| crystal | case | functional | remark | result |
|---|---|---|---|---|
| the reaction Ru(PF2)2(PF3)2* → Ru(PF2)2(PF3)* + PF3* on Ru(0001) | - | rev-vdW-DF2 | this method missed its lab check | Ea from the adsorbed reactant 0.65 eV |
| short-circuited TiN(111)/wz-Al0.67Sc0.33N(0001)/TiN(111) heterostructure with each electrode terminated by its Ti plane | 8 cation planes thick, ordered alloy with zigzag chains of the rarer cation, rock-salt TiN strained to fit the film, abrupt single-domain model, with 2/3 N added for each outermost cation at its top interface, polarized away from the top interface | r²SCAN+rVV10 | not checked against measurements; the electrode is strained by up to 5.6%; an electrode reconstructed; includes any change in the interface's reconstruction | nitridation energy of the stoichiometric interface (relative to N2 at 0 K, uncorrected) -1.37 eV per N added |
| Si(100)-(2×1), with one H on each dimer atom | reaction Si-H* + SiH2I2 → Si-I* + SiH3I, 1.18 nm² cell, gas at 10 Pa | transition-state theory on ωB97M-V//r²SCAN+rVV10 | r2SCAN+rVV10 missed its lab check on sticking probabilities | Ea(from adsorbed state, 250 °C) in the Arrhenius rate law 1.54 eV; decadic logarithm of the rate coefficient in s⁻¹ for reaction out of the adsorbed state at 250 °C -1.7; lg(k_rev/s⁻¹), T = 250 °C -3.6; log10 of the reactive sticking coefficient at 250 °C -14.9 |
| gas-phase ion-pair dissociation e⁻ + SbO2Br → SbO2⁺ + Br⁻ + e⁻ | - | ωB97M-V//ωB97X-D3(BJ) | not checked against measurements; unsure, as CCSD(T) disagrees; a ground state's spin is unsure | minimum energy thermochemically required for the reaction at 0 K 8.64 eV |
| amorphous organosilica (SiCOH) with a quarter of its siloxane linkages replaced by Si-CH2-Si (represented by Si32C16O48H32) | one H2 molecule, TS structure at one cell's bottleneck, ring: 9 Si, 3 C, 6 O, center to nearest atom of undisturbed glass: 1.06 Å, shortest contact: H–H 1.94 Å | r²SCAN+rVV10 | the glass is a bond-switching model | total Bader charge of the molecule 0.00 e; molecular bond distance d_mol 0.742 angstrom; largest shift in position of a host atom 1.47 angstrom; glass-network distortion energy ΔE_dist 0.31 eV |
| gaseous MoSF4 | name: tetrafluorosulfidomolybdenum | ωB97M-V//ωB97X-D3(BJ) | not checked against measurements; unsure, as CCSD(T) disagrees | AIE (cation rearranges) 10.82 eV |
| diamond(111), with one H on each top C atom | recoil ejection of CH from the surface, recoil group: whole CH, direction: outward normal, C-C bonds to surface: 3, depth of group's C below highest atom: 1.10 Å, cell: 0.88 nm², temperature: 0 K | r2SCAN | on a coarse k-mesh that may miss the band edges | calculated bandgap (Eg) of the slab model before recoil momentum is imparted 3.46 eV |
| amorphous 1:1:4 indium-gallium-zinc oxide | O atom (bonded to 2 In and 2 Zn; 2.88 Å from the defect) at an O vacancy (charge 0; the missing O was bonded to 1 In, 1 Ga and 1 Zn; nearest metals In at 1.1 Å, Zn at 1.8 Å, Ga at 2.9 Å, Zn at 3.1 Å and Zn at 3.3 Å) | HSE06 on r²SCAN geometries | such values missed their lab check; a learned potential made the glass | ¹⁷O quadrupole coupling C_Q (eQV_zz/h) 3.68 MHz |
| amorphous InGaZnO4 (cooled at 3 K/ps) | O atom (bonded to 1 In and 3 Zn; 2.66 Å from the defect) at an O vacancy holding one H (charge -1; as H on metal; the missing O was bonded to 1 In, 1 Ga and 1 Zn; nearest metals In at 1.7 Å, Ga at 1.8 Å, Zn at 2.1 Å, Zn at 2.8 Å and Ga at 3.1 Å) | r2SCAN | such values missed their lab check; a learned potential made the glass; metals trap two of the electrons, and in HSE06 such forms are almost never as stable as charge +1 | ¹⁷O quadrupole coupling C_Q (eQV_zz/h) -2.84 MHz; quadrupolar asymmetry 0.76 |
| CH2CHCHC adsorbate on the Si termination of hexagonal MoSi2(10-11) | - | rev-vdW-DF2 | - | smallest bond length between C of the adsorbate and Si of the surface 1.91 angstrom; smallest bond length between C of the adsorbate and Mo of the surface 2.57 angstrom; longest intra-adsorbate C-C bond length 1.49 angstrom; longest C–H bond in the adsorbed species 1.11 angstrom |
| amorphous Si3N4 | one Kr atom, at one cell's lowest site, centred 2.53 Å from the nearest atom of the undisturbed glass, closest contact Kr to N 2.70 Å, at rest | r²SCAN+rVV10 | a learned potential made the glass | QTAIM charge of Kr -0.01 e; largest shift in position of a host atom 0.18 angstrom; glass-network distortion energy ΔE_dist 0.32 eV |
| gas-phase reaction cyclo[C(CH2CH3)CH2CH2CH2CH] → cyclo[C(CH2CH3)CHCH2CHCH] + H2 | - | PBE0-D3(BJ) | - | abs(ν_imag) at the TS 1326 cm^-1; shortest C-H distance in the transition state (breaking bond) 1.575 Å; longest C-H distance in the transition state (breaking bond) 1.581 Å; d(H–H) at the saddle point for the bond being formed 0.958 angstrom |
| GaN | As hopping between interstitial positions, path: the lowest for long-range travel within one plane, charge +3 | r2SCAN | not checked against measurements | diffusion barrier 0.98 eV |
| GaN (wurtzite), Be content 25% and Hf content 25% of cation sites | fully relaxed, single Ga24Be12Hf12N48 SQS | LDA | not checked against measurements | unit-cell edge length a 3.196 angstrom; unit-cell dimension along the c axis 4.937 angstrom |
| gaseous Rh(Me-amd)(CO) | name: carbonyl(N,N'-dimethylacetamidinato)rhodium | ωB97X-D3(BJ) | - | shortest center-to-ligand Rh-N distance 1.986 angstrom; largest Rh–N separation between centre and ligand 2.099 angstrom; distance between the central Rh atom and a coordinating C atom 1.842 angstrom; smallest angle subtended at rhodium by its carbon and nitrogen neighbours 99 deg; widest angle at rhodium between Rh–C and Rh–N bonds 164 deg; angle N-Rh-N 65 deg |
| gas-phase reaction SiH3Me → SiH2 + CH4 | - | ωB97M(2)//PBE0-D3(BJ) | the same calculation in ωB97M-V missed its lab check | enthalpy of activation at 298 K (one step) 307.2 kJ mol⁻¹ |
| unsupported 8-cation-layer ZrO2 (001) slab cleaved from the monoclinic P21/c phase | clean slab | r²SCAN+rVV10 | not checked against measurements | cation sublattice layer spacing L1–L2 (L1 at the surface, both faces averaged) 2.657 angstrom; cation sublattice layer spacing L2–L3 (L1 at the surface, both faces averaged) 2.648 angstrom; cation sublattice layer spacing L3–L4 (L1 at the surface, both faces averaged) 2.638 angstrom; cation sublattice layer spacing L4–L5 (L1 at the surface, both faces averaged) 2.635 angstrom |
| SiClCH2CHCH2* fragmentation step giving CH2CHCH2* + SiCl* on a CoSi(100) slab with an Co/Si mixed termination | - | r²SCAN+rVV10//rev-vdW-DF2 | the same calculation in rev-vdW-DF2 missed its lab check; the slab's lower magnetic state isn't used | Ea from the adsorbed reactant 0.99 eV |
| rutile TiO2 with 2 Ti replaced by Al and 1 oxygen vacancy in a supercell of 8 formula units | most stable candidate in the search, 0% biaxially strained (001) layer with Cm symmetry, rutile prototype axes with b ≥ a, monodomain at 0 K with no strain relaxation | LDA | the same calculation in r2SCAN+rVV10 missed its lab check; undoped rutile TiO2 comes out much too soft | ⟨εs⟩ 43.2; out-of-plane static κ 67.0; static dielectric tensor component εaa 31.3; static dielectric tensor component εbb 31.3; zero-frequency relative permittivity for E ∥ c 67.0 |
| tetragonal (P42/nmc) phase of Hf0.5Zr0.5O2 doped with Y on 6.25% of cation sites, with 1.56% of the O sites vacant for charge compensation | coherent with the (001) plane of the polar phase at -2% biaxial strain, in its own most stable orientation, one SQS supercell (Hf15Zr15Y2O63) | r²SCAN+rVV10 | this method missed its lab check | energy relative to the polar orthorhombic Pca2_1 film 9.7 meV per formula unit |
| amorphous 4:2:3 indium-gallium-zinc oxide | O atom (bonded to 2 In and 2 Ga at 1.89 to 2.42 Å), quenched structure 4, no defects | r²SCAN with semicore states | such values missed their lab check; a learned potential made the glass | ¹⁷O quadrupole coupling C_Q (eQV_zz/h) -2.11 MHz |
| amorphous SiO2 with 4.1 OH/nm² | reaction O-H* + MoO2Cl2 → O-MoO2Cl* + HCl at a full inhibitor layer of bis(dimethylamino)dimethylsilane (bound by SiMe2(NMe2)2 + H* → SiC4H12N* + C2H7N; 2.1 per nm²), at a gas pressure of 10 Pa, in a 1.45 nm² simulation cell | transition-state theory on r²SCAN+rVV10 | not checked against measurements; one patch of a glass that a learned potential made; the slab has a lower form; with estimated vibrations | log10 of the site-normalized net reaction rate in s⁻¹ at 250 °C, with competing channels neglected 0.0; log10 of the site-normalized net reaction rate in s⁻¹ at 400 °C, with competing channels neglected -0.1; log10 of the site-normalized net reaction rate in s⁻¹ at 550 °C, with competing channels neglected -0.2 |
| gas-phase reaction ZrEt4 + NH3 → ZrEt3(NH2) + C2H6 | - | transition-state theory on r²SCAN-D4//PBE0-D3(BJ) | not checked against measurements; the barrier from the reactants' complex may be much higher | log10 of the pseudo-first-order rate constant in s⁻¹ at 100 Pa of co-reactant and 200 °C -0.1; log10 of the pseudo-first-order rate constant in s⁻¹ at 100 Pa of co-reactant and 300 °C 0.2; log10 of the pseudo-first-order rate constant in s⁻¹ at 100 Pa of co-reactant and 400 °C 0.4 |
| AlAs | Zn dopant on an Al site (Zn_Al), each chemical potential set to the energy per atom of the pure element | HSE06 | not checked against measurements | defect formation enthalpy with the Fermi energy at midgap 0.87 eV; favoured charge state with the Fermi energy at the middle of the band gap -1 e; ΔEf(q = 0) with the Fermi energy at the VBM 1.59 eV; ΔEf(q = -1) with the Fermi energy at the VBM 1.91 eV |